We ran r2SCAN on Ba₂CdN₂ in I4/mmm and found that its compression modulus is 54 GPa.

We ran HSE06 on AlSiS₃ in R3̄ and found that its theoretical E_g (direct) is 3.45 eV.

We ran r2SCAN on LaTaNi2Si2 in P-6m2 and found that its magnetic moment per atom is 0.00 μ_B/atom.

We ran r²SCAN+U+rVV10 on MgHPO3·H2O in Ama2 and found that its theoretical E_g (direct) is 7.33 eV.

We ran r2SCAN on Cd₂Pb₃Bi in I4₁/amd and found that its volume is 28.8 Å³/atom.

We ran r2SCAN on NaZn₂AlTe₄ in I4̄ and found that its volume is 31.2 Å³/atom.

We ran r²SCAN+U on Li4NiFeSc4O10 in C2/c (remark: the magnetic order is undecided) and found that its magnetic moment per atom is 0.00 μ_B/atom.

We ran r²SCAN+rVV10 on Cs₂Ta₂Te₃S₃ in Cm and found that its ΔH_f is -0.86 eV atom⁻¹.